DFT results

1. CuTh2 in I4/mcm: r2SCAN+rVV10 mean density of states in a window of roughly ±0.2 eV centred on E_F 1.037 states/eV per atom
2. Mn2OSe in R-3m, P = 15 GPa: r2SCAN meta-GGA mean density of states in a window of roughly ±0.2 eV centred on E_F 0.398 states/eV per atom, average electron speed at the Fermi level 4.459 10⁵ m/s, spin polarization P close to the Fermi level 20.93 %, largest local magnetic moment (spin contribution) 3.911 μB